The reaction C6H4N3* + H2O → benzotriazole + OH* at a full inhibitor layer of benzotriazole (bound by benzotriazole + OH* → C6H4N3* + H2O; 2.1 per nm²) on a-SiO₂ with an OH site density of 4.1 sites/nm² (1.45 nm² cell, gas at 10 Pa) was studied in transition-state theory on optB88-vdW//r²SCAN+rVV10 (remark: r2SCAN+rVV10 missed its lab check on layers' densities and losses; a higher saddle may lie on the way; one patch of a glass that a learned potential made; the slab has a lower form), where its log10 of the net rate per site in s⁻¹, ignoring competing reactions (150 °C) equals 0.1, its log10 of the net rate per site in s⁻¹, ignoring competing reactions (250 °C) equals 0.2, its log10 of the net rate per site in s⁻¹, ignoring competing reactions (350 °C) equals 0.3 and its log10 of the net rate per site in s⁻¹, ignoring competing reactions (450 °C) equals 0.3.